Simulation summary

At the GAM level, Be3MgSeTe3 [No. 38] (remark: doubtful: it includes the strain energy of another functional's geometry) shows an energy of formation of 0.09 eV/atom.

According to PBEsol, Mn3Co [No. 129] (remark: doubtful) has an energy of formation of 0.01 eV/atom.

At the HSE06+D3(BJ) level, C6H2Cl4 [No. 14] (remark: doubtful: it includes the strain energy of another functional's geometry) shows an energy of formation of -0.11 eV/atom.

At the MACE-MPA-0 (machine-learned potential) level, ZnBa4O5 [No. 79] shows an energy of formation of -2.26 eV/atom.

According to SCAN+rVV10, TaBaP2 [No. 166] has an energy of formation of -0.86 eV/atom.

According to r²SCAN, Zr2WTi2C5 [R-3m] (R-3m order with 25% unlike pairs) has an energy of formation of -0.81 eV/atom.

According to r²SCAN, Mg2Ba2Sb3 [No. 12] has an energy of formation of -1.03 eV/atom.

At the PET-OMAD-S+D3(BJ) (machine-learned potential) level, Al3GaIn3Sb7 [No. 160] shows an energy of formation of 0.00 eV/atom.

At the MACE-MPA-0 (machine-learned potential) level, VTiN2 [No. 166] shows an energy of formation of -1.41 eV/atom.

At the r²SCAN level, In2LiSc [No. 123] shows an energy of formation of -0.49 eV/atom.

According to optB88-vdW, ZnPbTe2 [No. 160] (remark: doubtful: it includes the strain energy of another functional's geometry) has an energy of formation of -0.23 eV/atom.

At the HSE06 level, Cu4TaMg [No. 216] (remark: doubtful: it includes the strain energy of another functional's geometry) shows an energy of formation of 0.19 eV/atom.

According to HSE06, BaSrPt2Ga3 [Cm] (remark: doubtful: it includes the strain energy of another functional's geometry) has an energy of formation of -0.80 eV/atom.

According to OFR2, In3MgRh [No. 221] (remark: doubtful: it includes the strain energy of another functional's geometry) has an energy of formation of -0.04 eV/atom.

According to r²SCAN, Zr2CoNiPb2 [P-4m2] has an energy of formation of -0.35 eV/atom.

At the r²SCAN level, CaSF [No. 12] shows an energy of formation of -2.78 eV/atom.